| Formula | Case | Method | Remark | Result |
|---|---|---|---|---|
| amorphous phase of InGaZnO4 (270 K/ps quench) | Ga atom (neighbours O at 1.87, 1.92, 1.93, 1.94 and 2.01 Å; nearest metal Ga at 2.79 Å), quenched, defect-free, sample ID 8 | r²SCAN | not checked against measurements; a learned potential made the glass | initial-state contribution to the Ga 1s binding energy shift from the average over Ga atoms in the defect-free film -0.29 eV |
| glassy Ga2O3 | Ga atom (bonded to 4 O; to 5 O without the defect; 3.10 Å from the defect) at interstitial H (charge -1; as a hydroxyl; nearest metals Ga at 2.0 Å, Ga at 2.5 Å, Ga at 2.5 Å, Ga at 3.1 Å and Ga at 3.7 Å) | r²SCAN | not checked against measurements; a learned potential made the glass; metals trap two of the electrons, and in HSE06 such forms are almost never as stable as charge +1; without the cell's charged background, about 0.2 eV higher per unit of positive charge; with the core hole its sign may differ | initial-state contribution to the Ga 1s binding energy shift from the average over Ga atoms in the defect-free film -0.18 eV; defect-induced initial-state shift in the Ga 1s binding energy of the same atom -0.17 eV |
| a-InGaZnO (In:Ga:Zn = 1:3:2) | Ga atom (bonded to 4 O; 3.38 Å from the defect) at interstitial H (charge -1; as a hydroxyl; nearest metals Ga at 2.3 Å, Zn at 2.5 Å, Ga at 2.8 Å, Zn at 2.8 Å and Ga at 2.9 Å) | r²SCAN | not checked against measurements; a learned potential made the glass; metals trap two of the electrons, and in HSE06 such forms are almost never as stable as charge +1; without the cell's charged background, about 0.2 eV higher per unit of positive charge; with the core hole its sign may differ | initial-state contribution to the Ga 1s binding energy shift from the average over Ga atoms in the defect-free film 0.43 eV; defect-induced initial-state shift in the Ga 1s binding energy of the same atom 0.02 eV |
| amorphous Ga-Zn oxide (Ga:Zn = 1:2) | Ga atom (bonded to 4 O; 3.67 Å from the defect) (the higher in shift of 2 such) at an O vacancy holding one H (charge -1; as H on metal; the missing O was bonded to 2 Ga and 2 Zn; nearest metals Ga at 1.8 Å, Zn at 2.6 Å, Zn at 2.8 Å, Zn at 3.3 Å and Zn at 3.4 Å) | r²SCAN | not checked against measurements; a learned potential made the glass; metals trap two of the electrons, and in HSE06 such forms are almost never as stable as charge +1; includes a lasting rearrangement of the glass; without the cell's charged background, about 0.2 eV higher per unit of positive charge; with the core hole its sign may differ | initial-state contribution to the Ga 1s binding energy shift from the average over Ga atoms in the defect-free film 0.51 eV; defect-induced initial-state shift in the Ga 1s binding energy of the same atom 0.18 eV |